First-principles data

- CaMg2Au2Zn2 (space group R-3m): r2SCAN ⟨V_Bader⟩(Ca) 14.7 Å^3, ⟨V_Bader⟩(Mg) 6.9 Å^3, ⟨V_Bader⟩(Au) 36.4 Å^3, ⟨V_Bader⟩(Zn) 20.5 Å^3